First-principles data

Calculations on randomly placed interstitial B atoms in rhodium (Fm-3m) (defect-to-lattice-site ratio 5.8:100) with PBEsol yield a minimum interatomic distance r_min for B-B pairs of 2.76 angstrom, a minimum B–Rh nearest-neighbor distance of 1.97 angstrom and a minimum interatomic distance r_min for Rh-Rh pairs of 2.53 angstrom.
Calculations on randomly placed B atoms on Si sites in NiSi2 (Fm-3m) (12.1 per 100 lattice sites, or 18% of the Si sites) with PBEsol yield a minimum interatomic distance r_min for B-B pairs of 1.89 angstrom, a minimum B–Ni nearest-neighbor distance of 1.96 angstrom, a minimum B–Si nearest-neighbor distance of 2.08 angstrom, a minimum interatomic distance r_min for Ni-Ni pairs of 2.69 angstrom, a minimum Ni–Si nearest-neighbor distance of 2.16 angstrom and a minimum interatomic distance r_min for Si-Si pairs of 2.47 angstrom.